Calculations on InN [F-43m] with HSE06 yield a computed widest gap near the Fermi level of 0.516 eV and a computed gap between filled and empty levels of 0.516 eV. As measured, InN (F-43m) has a band gap of 0.61 eV (zincblende, direct).

Calculations on As substituting for Se (site 2 of 2) in Cu2CdSnSSe3 [Cm] (1 in 12) with HSE06 yield a computed widest gap near the Fermi level of 0.541 eV and a computed gap between filled and empty levels of 0.000 eV.

Calculations on Pt substituting for Cu in Bi2CuO4 [P4/ncc] (1 in 4) with PBE0 (remark: not the ground state) yield a computed widest gap near the Fermi level of 3.061 eV, a computed gap between filled and empty levels of 3.061 eV, a net spin moment of the cell of 3 μB and a largest spin moment on one atom of 0.739 μB. In the lab, undoped Bi2CuO4 (P4/ncc) shows an optical gap of 1.76 eV (UV-vis absorption edge).

Calculations on Hf3Zr2S6Se4 [P3m1] with HSE06+D3(BJ) yield a computed widest gap near the Fermi level of 0.875 eV and a computed gap between filled and empty levels of 0.875 eV.